Sc3C4 [I4/m], (110) facet | DFT (PBEsol) | surface energy γ: 1.61 J/m^2
BeZr6B11 [P-62m], (10-11) facet | DFT (r2SCAN) | surface energy γ: 3.28 J/m^2
BeSi5C4N2 [P-4m2], (001) facet | DFT (r2SCAN) (remark: may be polar) | surface energy γ: 4.97 J/m^2
Zr3Ga4O12 [P4/nbm], (221) facet | DFT (r2SCAN) | surface energy γ: 1.11 J/m^2
A15 Mo3Ge, (111) facet | DFT (PBEsol) | surface energy γ: 2.94 J/m^2
Ta2YO5N [P21], (001) facet | DFT (r2SCAN) | surface energy γ: 1.24 J/m^2
CoWB [Pnma], (210) facet, treated as non-magnetic | DFT (r2SCAN) | surface energy γ: 3.41 J/m^2
ThNb3O6 [P6322], (11-20) surface | DFT (r2SCAN) | surface energy γ: 1.42 J/m^2
GaZnCd2Si2As5S [P1], (010) facet | DFT (r2SCAN) | surface energy γ: 0.52 J/m^2
TaHfAs2 [P-6m2], (11-20) facet | r²SCAN+rVV10 | surface energy γ: 1.93 J/m^2
magnesium polonide (MgPo) [P63/mmc], (11-24) facet | r²SCAN+rVV10 (remark: perhaps lowered by a distortion) | surface energy γ: 0.48 J/m^2
Zn4Ag2Li3 [P-3m1], (01-13) facet | DFT (r2SCAN) | surface energy γ: 0.95 J/m^2
AlGaHgGeAs4 [P222], (100) facet | DFT (r2SCAN) | surface energy γ: 0.65 J/m^2
BeSc3B3S [P3m1], (01-13) facet | DFT (r2SCAN) | surface energy γ: 1.69 J/m^2
TlRb2P7 [Cc], (11-1) facet | r²SCAN+rVV10 | surface energy γ: 0.21 J/m^2
SnCdAsP [I212121], (001) facet, same facet, different termination | r²SCAN+rVV10 (remark: may be polar) | surface energy γ: 1.10 J/m^2
InTa6Sb [Pm-3], (312) facet | DFT (PBEsol) | surface energy γ: 2.25 J/m^2
AlYSi [P63/mmc], (10-14) facet | DFT (r2SCAN) | surface energy γ: 1.02 J/m^2
Ga8Sr4Ge15 [I-42m], (112) facet | r²SCAN+rVV10 (remark: may be polar) | surface energy γ: 1.05 J/m^2
LiCoPd2Be14 [P3m1], (02-21) surface, no spin | DFT (r2SCAN) | surface energy γ: 2.27 J/m^2
Tl6MgCs6Ge6 [R-3], (4-1-32) facet | DFT (r2SCAN) (remark: perhaps lowered by a distortion) | surface energy γ: 0.21 J/m^2
Ni2Y2O7 [Fd-3m], (110) facet, treated as non-magnetic | r²SCAN+U | surface energy γ: 1.98 J/m^2
Re2MoCa2O12 [C2/c], (110) facet | DFT (r2SCAN) | surface energy γ: 0.30 J/m^2
SnPb3Ge4Te8 [R3m], (11-20) facet | r²SCAN+rVV10 | surface energy γ: 0.43 J/m^2
SrMo4O8 [P-1], (02-1) surface | DFT (r2SCAN) | surface energy γ: 1.27 J/m^2
InPd2Sb [P4/mmm], (100) facet | DFT (PBEsol) | surface energy γ: 0.60 J/m^2
RhBO3 [P6322], (10-11) facet | DFT (r2SCAN) | surface energy γ: 1.62 J/m^2
OsRu3Si4 [R3], (01-12) facet | DFT (r2SCAN) (remark: may be polar) | surface energy γ: 2.40 J/m^2
Na3CN5 [Pm-3m], (110) facet | DFT (r2SCAN) (remark: may be polar) | surface energy γ: 0.66 J/m^2
AgLi2Sb [F-43m], (331) facet | r²SCAN+rVV10 (remark: may be polar) | surface energy γ: 0.69 J/m^2
Cu9Zn7Ga2 [P-31m], (11-20) surface | DFT (r2SCAN) | surface energy γ: 1.29 J/m^2
Li4CuGa2 [R-3m], (01-12) surface | DFT (r2SCAN) | surface energy γ: 0.84 J/m^2